Computed values

1. Ni5Cu (P4/mmm), (110) surface, 3.5 Å film: HSE12s (remark: doubtful: it includes the strain energy of another functional's geometry) γ_surf 0.81 J/m2
2. orthorhombic IrPTe (010) surface (Pmn2_1), thickness t = 19.6 Å: SOGGA E_vac − EF 4.72 eV